DFT-PBEsol gives Mg$_2$Ag$_2$Ga$_2$Se$_3$S$_3$ in P1 a B$_0$ of 59 GPa.

SevenNet-0 (machine-learned potential) predicts that Sc$_2$RuNi in P4/mmm has a B$_0$ of 122 GPa.

DFT-HSE06 gives Sc$_2$NiSb in Amm2 a B$_0$ of 95 GPa.

SevenNet-l3i5 (machine-learned potential) predicts that MgPb$_3$S$_4$ in C2/m has a B$_0$ of 52 GPa.

SevenNet-0 (machine-learned potential) gives Zr$_4$B$_2$SbS in P$\bar{6}$m2 a B$_0$ of 125 GPa.

vdW-DF3-opt2 predicts that CaAl2S4 in R-3m has a B$_0$ of 41 GPa.

SevenNet-0 (machine-learned potential) predicts that Fe$_2$CoPt$_6$Ni$_3$ in C2/m has a B$_0$ of 206 GPa.

MACE-MPA-0 (machine-learned potential) gives HfPtAg$_2$ in I4/mmm a B$_0$ of 154 GPa.

SevenNet-l3i5 (machine-learned potential) gives AlB$_2$P$_2$As in I$\bar{4}$m2 a B$_0$ of 137 GPa.

DFT-HSE06 predicts that W5Fe in P4/mmm has a B$_0$ of 286 GPa.

PET-OMat-S (machine-learned potential) predicts that SrAlSn in P$\bar{6}$m2 has a B$_0$ of 42 GPa.

DFT-PBEsol gives W$_5$Cr in P4/mmm a B$_0$ of 314 GPa.

DFT-HSE06 gives VPdGa$_2$ in P4/mmm a B$_0$ of 165 GPa.

PET-OMat-S (machine-learned potential) gives Rb$_2$LiBi in Cmcm a B$_0$ of 11 GPa.

rVV10 predicts that Bi$_6$S$_2$Se$_2$Te$_5$ in C2/m has a B$_0$ of 32 GPa.

HISS gives Li$_2$RaSiSe$_4$ in I$\bar{4}$2m a B$_0$ of 38 GPa.